BiGa in R3̄m, rhombohedral; PET-MAD-S 1.6 (machine-learned potential); energy relative to the CsCl type structure 23.72 meV/atom
CuZr in Cm, monoclinic; PET-MAD-S 1.6 (machine-learned potential); energy relative to the CsCl type structure -51.65 meV/atom
NiZn in R-3m, started as C2/m; PBEsol (remark: doubtful: it includes the strain energy of another functional's geometry); energy relative to the CsCl type structure 106.5 meV/atom
TlBi in R-3m; PBE (remark: doubtful: it includes the strain energy of another functional's geometry); energy relative to the CsCl type structure -52.08 meV/atom
fct FePt; PET-OMat-S (machine-learned potential); energy relative to the CsCl type structure -172.6 meV/atom
rock-salt NaBr in Fm-3m; r2SCAN; energy relative to the CsCl type structure -163.6 meV/atom
TiZn in R3̄m, rhombohedral; PBE (remark: doubtful: it includes the strain energy of another functional's geometry); energy relative to the CsCl type structure 155.8 meV/atom
ITl in F4̄3m, cubic; r2SCAN+rVV10; energy relative to the CsCl type structure 211.2 meV/atom